First-principles data

gas-phase reaction SiH2Br2 + HF → SiHFBr2 + H2 by transition-state theory on PBE0-D3(BJ) (remark: not checked against measurements; the barrier from the reactants' complex may be much higher) -> lg(k′/s⁻¹) at 200 °C and 100 Pa coreactant partial pressure, pseudo-first-order -10.0, lg(k′/s⁻¹) at 300 °C and 100 Pa coreactant partial pressure, pseudo-first-order -7.7, lg(k′/s⁻¹) at 400 °C and 100 Pa coreactant partial pressure, pseudo-first-order -6.1
the aqueous reaction H2O + Ge(SiH3)(OSiH3)3 → Ge(OH)(OSiH3)3 + SiH4, undissociated molecules at 1 mol/L in pure water, no explicit solvent by PBE0-D3(BJ)/SMD//B3LYP-D4 (remark: checked against only a few measurements) -> Gibbs free energy of reaction at 25 °C -9.8 kJ mol⁻¹
cubic InAs (F$\bar{4}$3m), carbon dopant on an arsenic site, charge -1, defect conc. 1E20 cm-3, w/o free-carrier scattering by HSE06 (partly with r²SCAN force constants) + T-matrix and Boltzmann transport (remark: the same calculation in r2SCAN missed its lab check on dopants that give free carriers; the defect's scattering is probably a little low) -> lattice thermal conductivity (T = 300 K, boundary mean free path Λ$_{b}$ = 20 nm) 2.93 W/m-K, lattice thermal conductivity (T = 300 K, boundary mean free path Λ$_{b}$ = 100 nm) 6.29 W/m-K, lattice thermal conductivity (T = 300 K, boundary mean free path Λ$_{b}$ = 1000 nm) 13.1 W/m-K
gas-phase dissociative electron attachment e⁻ + GeMe2(OMe) → GeMe(OMe) + CH3⁻ by B2GP-PLYP-D3(BJ)//ωB97X-D3(BJ) (remark: not checked against measurements) -> 0 K thermochemical limit for the reaction 1.55 eV
Si(100)-2×1 fully covered by F-Si-Si-F dimers, recoil ejection of SiF from the surface, outward momentum normal to the surface imparted to the entire SiF moiety, attached via 3 Si–Si bonds with its Si lying 1.51 Å beneath the topmost atom, 1.18 nm² simulation cell, 0 K by r²SCAN molecular dynamics (remark: this method missed its lab check on differences between elements' cohesive energies; the threshold for a recoil of one of its atoms alone could be quite different) -> recoil energy threshold 8.19 eV, recoil threshold in units of the frozen-atom removal energy 1.31
gaseous GeH(NH2), name: amidohydridogermanium by binary-encounter-Bethe (BEB) theory on Hartree-Fock orbitals with an ωB97M-V threshold (remark: not checked against measurements) -> total electron-impact ionization cross section at 70 eV 6.74 Å², total electron-impact ionization cross section at 100 eV 6.32 Å², total electron-impact ionization cross section at 200 eV 4.77 Å², total electron-impact ionization cross section at 500 eV 2.70 Å², total electron-impact ionization cross section at 1000 eV 1.61 Å²
NbAs (I4$_{1}$md), freestanding [100]-oriented nanowire, 1.25 nm in diameter,, Nb$_{12}$As$_{12}$ per period, 24 atoms in total by r2SCAN (remark: partly reconstructed from the ideal cut; magnetic here, unlike the bulk, perhaps spuriously; functionals differ widely on its moments; its moments gain little, and may vanish with more k-points) -> N(E$_{F}$) 0.459 states/(eV atom)
4H-SiC, silicon interstitial, 4H polytype, charge +3, spin 1/2, about C3v symmetry, nucleus: C with 5 Si at 1.83 to 2.06 Å, 1.83 Å from the atom with the most spin, mean of 3 alike by HSE06 (remark: this charge is never the stable one) -> principal ¹³C hyperfine coupling constant of smallest magnitude 11.9 MHz, A(¹³C) principal value (second largest in magnitude) 12.1 MHz, largest-magnitude principal value of the ¹³C hyperfine tensor 24.3 MHz, core spin-polarisation contribution to the ¹³C Fermi contact term -3.63 MHz
adsorbate-free In$_{2}$O$_{3}$(111) in the bixbyite structure, surface In atom (bonded to 4 O, and to Cl of the adsorbate; 0.8 Å below the adsorbate-free surface's top heavy atom) beside the adsorbed product of the step HfCl4 → HfCl3* + Cl*, areal coverage of 0.56 per square nanometer by r²SCAN ΔSCF on r²SCAN+rVV10 geometries (remark: its lab check passed, but had no case like this; the product may have lower forms) -> In 3d5/2 core-level shift with respect to the substrate line 0.37 eV, initial-state component of the In 3d5/2 binding energy shift with respect to the substrate line 0.30 eV, relaxation contribution to the In 3d5/2 chemical shift with respect to the substrate peak 0.07 eV
clean Ge$_{0.875}$Sn$_{0.125}$(001)-(2×1) with a$_{in}$-plane = a_Ge (ε = −1.9%), reaction SiH2Cl2(g) → SiHCl2* + H* (dissociative adsorption) at the two atoms of one dimer (bare Ge and bare Ge), 2.56 nm² slab cell by r²SCAN+rVV10 (remark: one random arrangement of the alloy) -> new Si-Ge bond length in the product 2.36 Å, new H-Ge bond length in the product 1.54 Å
monoclinic P21/c ZrO$_{2}$, +1% biaxial strain relative to the polar phase's (111) plane, lowest-energy orientation for this phase by r2SCAN (remark: not checked against measurements) -> relative energy with respect to the ferroelectric Pca2_1 film 18.9 meV per formula unit
isolated slab with 6 metal-atom layers built from bulk ferroelectric Pca21 HfO$_{2}$ in the (100) orientation, c-axis polarization, 1 HCl added to each side of the slab, in-plane cell area 25 Å² by HSE06 on r²SCAN+rVV10 geometries (remark: not checked against measurements) -> surface formation energy (mean of both faces, relative to the crystal and free HCl at 0 K) 0.7 J/m², energy with respect to the bulk monoclinic (P21/c) phase and isolated HCl at 0 K 246.8 meV per cation, E$_{rel}$ of the parent crystal (reference: bulk monoclinic P21/c) 72.4 meV per cation, ΔE per adsorbed HCl with respect to the clean film (negative when adsorption is favored) -1.358 eV
gaseous C3H9B3Cl3N3 (SMILES CN1B(Cl)N(C)B(Cl)N(C)B1Cl), from the crystal with space group P-1, 4 formula units per primitive cell by rev-vdW-DF2 -> electric dipole moment 0.01 D, lowest harmonic frequency ω$_{min}$ 48 cm^-1, d$_{avg}$(B–Cl) 1.785 Å, d$_{avg}$(B–N) 1.434 Å
reduced-density amorphous InGaZnO$_{4}$ (ρ = 4.75 g cm⁻³), O atom (bonded to 1 In, 1 Ga and 2 Zn; 2.70 Å from the defect) at an O vacancy (charge 0; the missing O was bonded to 1 In, 1 Ga and 2 Zn; nearest metals Zn at 2.1 Å, Ga at 2.2 Å, In at 2.3 Å, Zn at 2.4 Å and Zn at 3.0 Å) by r2SCAN (remark: such values missed their lab check; a learned potential made the glass) -> ¹⁷O quadrupolar coupling constant C_Q 2.15 MHz, quadrupolar asymmetry 0.44
hydroxylated (101) surface of α-cristobalite SiO$_{2}$, 4.9 OH nm⁻², all single silanols, reaction O-AlMe2* → O-Al(CH2)* + CH4 (hydrogen transfer between ligands; following O-H* + AlMe3 → O-AlMe2* + CH4; the grafted Al is bonded to one O and one OH of the surface), 1.63 nm² slab cell by transition-state theory on ωB97M-V//r²SCAN+rVV10 (remark: not checked against measurements; a lower path may exist) -> common logarithm of the reaction rate constant over the barrier (s⁻¹) at T = 100 °C -31.7, common logarithm of the reaction rate constant over the barrier (s⁻¹) at T = 200 °C -22.2, common logarithm of the reaction rate constant over the barrier (s⁻¹) at T = 300 °C -16.0, common logarithm of the reaction rate constant over the barrier (s⁻¹) at T = 400 °C -11.7
B–O bond breaking by OH⁻(aq) in the B(OH)F-OSi(OH)$_{3}$ cluster model of borosilicate glass, extra explicit waters: 3, etchant: 1 M, mechanism: associative by ωB97M-V/SMD//B3LYP-D4 (remark: this method missed its lab check) -> gas-phase electronic component of the free-energy barrier at 25 °C 27.8 kJ mol⁻¹, continuum solvation contribution to the Gibbs energy of activation at 25 °C 43.3 kJ mol⁻¹, zero-point component ΔE$_{ZPE}$ of the Gibbs activation energy at 25 °C -6.4 kJ mol⁻¹, thermal enthalpy contribution to ΔG‡ at 25 °C 1.4 kJ mol⁻¹, -TΔS term in the Gibbs free energy barrier at 25 °C -2.2 kJ mol⁻¹
Ti (P6$_{3}$/mmc), V replacing Ti at the I$_{2}$ fault, (0001) plane, by r2SCAN (remark: this method missed its lab check; an electronic state is unsure; this method probably overstates the magnetism) -> change in fault energy per 1% of sites, estimated for a dilute random solid solution -13.7 mJ/m²
rhombohedral BaTiO3 (R3m), La on Ti's site by HSE06 (remark: less sure for a partly filled d or f shell; the host's gap is unsure; not checked against measurements) -> (−1/0) level relative to the valence band maximum 0.57 eV, (−1/0) level's depth below the conduction band minimum 3.72 eV
amorphous In-Ga-Zn oxide (In:Ga:Zn = 1:1:2), O atom (bonded to 2 Ga and 1 Zn at 1.84 to 1.95 Å), defect-free, quenched sample 5 by HSE06 on r²SCAN geometries (remark: such values missed their lab check; a learned potential made the glass) -> ¹⁷O quadrupolar coupling constant C_Q 5.38 MHz
anatase TiO$_{2}$ (I4$_{1}$/amd), iron dopant on a titanium site, charge +1, spin 3/2, about D2d symmetry, nucleus: Fe with 6 O at 1.85 to 1.86 Å, part of the defect and with the most spin by r²SCAN on HSE06 geometries (remark: transition-metal guests' couplings missed their lab check; a lower, rearranged state exists; the orbital term is left out, and may be large) -> ⁵⁷Fe Fermi contact coupling -12.6 MHz, b(⁵⁷Fe) in A∥ = a + 2b 0.01 MHz
wurtzite GaN (P63mc), Sb on N's site, net spin 1 μB at charge +1 and 0 μB at charge 0 by HISS (remark: such values missed their lab check) -> E$_{rel}$ (q = +1, from the q = 0 geometry) 0.53 eV, dimensionless Huang–Rhys coupling constant S for the defect relaxing in charge state +1 from its charge 0 geometry 12, effective mode energy in charge state +1, one-dimensional +1/0 configuration coordinate 38 meV, E$_{rel}$ (q = 0, from the q = +1 geometry) 0.59 eV, dimensionless Huang–Rhys coupling constant S for the defect relaxing in charge state 0 from its charge +1 geometry 12, effective mode energy in charge state 0, one-dimensional +1/0 configuration coordinate 42 meV
an NbOI2-type monolayer of NbOI2, at -2% strain along the metal-oxygen chain axis with the other axis held, relaxed from a polar start by PBEsol with spin-orbit coupling (remark: not checked against measurements; it has no polar well) -> calculated VBM–CBM gap 0.5 eV
Cu_i in amorphous SiO$_{2}$, q = +1, E$_{F}$ = E$_{g}$/2 above the VBM, average of the lowest-energy sites of all cells by DD-PBE0 on r²SCAN geometries (remark: not checked against measurements; a learned potential made the glass) -> solution energy relative to an isolated Cu atom -2.10 eV
Ni$_{2}$Si (Pnma), oxygen interstitial defect, O absorbed from O$_{2}$ gas into its preferred site, coordinated to 2 Si and 4 Ni by r2SCAN (remark: not checked against measurements) -> heat of solution without zero-point correction 0.07 eV, E$_{sol}$ (with ZPE) 0.09 eV
gas-phase reaction Y(vinyl)3 → YH(vinyl)2 + C2H2 by PBE0-D3(BJ) (remark: not checked against measurements) -> ΔH_298K for the reaction 210.0 kJ mol⁻¹, entropy of reaction, ΔS$_{rxn}$ (T = 298 K, P = 1 bar) 137 J/(mol K)
amorphous InGaZnO_x (In/Ga/Zn molar ratio 10/1/1), O atom (bonded to 3 In at 2.07 to 2.10 Å), sample 2, generated by quenching, no defect introduced by r2SCAN (remark: such values missed their lab check; a learned potential made the glass) -> ¹⁷O quadrupolar coupling constant C_Q 5.24 MHz, quadrupolar asymmetry 0.16
surface reaction SiI$_{3}$N(C(CH$_{3}$)(NCH$_{3}$))(CH$_{3}$)(ads) → Me-amd(ads) + SiI$_{3}$(ads) on RuSi(110) (CsCl structure type, Ru/Si termination), Me-amd: N,N'-dimethylacetamidinate by r²SCAN+rVV10//rev-vdW-DF2 (remark: not checked against measurements; a lower, chelated state may have been missed) -> reaction energy at infinite separation of the adsorbed species -1.98 eV
Si dangling bond (backed by two N and one O) with As in place of the Si near the interface of SiO2 on Si3N4, a-Si$_{3}$N$_{4}$ side of interface 2, d = 0.7 Å by HSE06 (remark: one site in one model; not checked against measurements) -> passivation reaction energy (negative if exothermic) exchanging atoms with grey As and Si (Fermi level at mid-gap of amorphous Si3N4) 1.03 eV
gaseous WF5(OH), name: pentafluoro(hydroxo)tungsten by ωB97M-V without VV10//ωB97X-D3(BJ) (remark: not checked against measurements) -> isotropic static electronic polarizability 7.59 Å3
initially clean (100) surface of MgO after 2.8 O per nm² have each been replaced by 2 Br, lateral cell area of 1.41 nm² by r²SCAN+rVV10 (remark: a rebuilt layer, which a real surface needn't reach) -> Q$_{Bader}$ (mean, before modification) of surface Mg that ends up bonded to 1 added Br 1.74 e, mean atoms-in-molecules (AIM) Bader charge after the modification for surface Mg having 1 added Br in its coordination shell 1.73 e, average backbond length to O before the modification for surface Mg bound to 1 of the added Br (intact backbonds only) 2.095 Å, average backbond length to O after the modification for surface Mg bound to 1 of the added Br (intact backbonds only) 2.083 Å
gas-phase dissociation FeCp(SiH3)(CO)⁺ (rearranged) → FeCp(CO) + SiH3⁺ by ωB97M-V//ωB97X-D3(BJ) (remark: not checked against measurements; a ground state's spin is unsure) -> E$_{diss}$ at 0 K 3.16 eV
a-GaZnO (Ga:Zn = 1:5), Zn atom (with a share of the trapped electrons; neighbours O at 1.99, 2.00 and 2.12 Å; nearest metal Zn at 2.46 Å; 1.77 Å from the defect) at an O vacancy holding one H (charge -1; as H on metal; the missing O was bonded to 4 Zn; nearest metals Zn at 1.4 Å, Zn at 1.6 Å, Zn at 1.8 Å, Zn at 2.2 Å and Zn at 3.6 Å) by HSE06 ΔSCF on r²SCAN geometries (remark: not checked against measurements; a learned potential made the glass; metals trap two of the electrons, and in HSE06 such forms are almost never as stable as charge +1; without the cell's charged background, about 0.2 eV higher per unit of positive charge) -> core-electron binding energy shift ΔCEBE of Zn 2p from the Zn mean in the defect-free film 0.15 eV